Simulation summary

Task: estimate the r²SCAN result for grain-boundary Mg in fcc Al (Σ13 symmetric tilt, plane (510), axis [001]) (substitutional at Al site, 0.82 solute atoms/nm²).
Answer: nearest-neighbour Mg–Al spacing (minimum) 2.96 angstrom and increase in normal expansion over the pure, solute-free grain boundary 0.00 angstrom